Calculated properties

At the HSE06 on r2SCAN geometries level, an O vacancy holding one H (charge 0; as H on metal; the missing O was bonded to 1 Ga and 3 Zn; nearest metals Ga at 2.0 Å, Zn at 2.0 Å, Zn at 2.3 Å, Zn at 2.4 Å and Ga at 3.6 Å) in a-GaZnO (Ga:Zn = 1:2) (remark: not checked against measurements; a learned potential made the glass; this form is never the stable one in HSE06) shows an RMS field spread σB of the whole In, Ga and H EPR hyperfine pattern about its center of gravity of 1.8 mT, an RMS field spread σB of the whole In, Ga and H EPR hyperfine pattern about its center of gravity (largest single-nucleus contribution excluded) of 1.2 mT and a spin participation ratio (as a fraction of a cell of about 160 atoms) of 0.037.